{"compound": "K2NiF4-type Sr2TiO4", "method": "r²SCAN+rVV10", "ratio of the larger to the smaller of the average electron and hole effective masses": 2.55}
{"compound": "Sr2MgO2Cl2", "space_group": "I4/mmm", "method": "r²SCAN+rVV10", "ratio of the larger to the smaller of the average electron and hole effective masses": 3.53}